Calculated properties

Within r²SCAN+rVV10, a single Co adatom on Rh(100) is found to have a distance to the nearest Rh atom (at the easiest hop's saddle) of 2.33 Å, a height above the clean surface's outermost atom (at the easiest hop's saddle) of 1.86 Å, a Bader charge (at the easiest hop's saddle) of 0.36 e and a magnitude of its Hirshfeld spin moment (at the easiest hop's saddle) of 2.35 μB.